Formula; System; Theory; Remark; cut-off frequency below which phonon modes account for 50% of the lattice heat conduction [THz]; Phonon MFP at 50% thermal conductivity accumulation [nm]
diamond (C); chlorine at a substitutional site (Cl_C), RTA at 300 K, q = -1, S = 2/2, n_def = 1×10²⁰ cm⁻³, without phonon–carrier scattering; r²SCAN + T-matrix and Boltzmann transport; "this method missed its lab check on dopants that give free carriers; leaves out scattering by the defect's spin or reorientation"; 4.8; 2000